Simulation summary

[RPBE] cubic Rh (No. 225), zinc-vacancy complex, most stable configuration on the diffusion path (remark: a rival form or path lies close; the same calculation in PBEsol missed its lab check): relaxation volume ΔV_rel = -4.4 Å³
[rev-vdW-DF2] Al(N(CH3)2)2I adsorbed on Al-terminated θ-CuAl2(001): adsorption-induced change in zero-point energy = 0.06 eV, ΔΦ_ads at an area of 1.46 nm² per adsorbate = -0.16 eV, highest harmonic vibrational frequency of the adsorbate = 3030 cm-1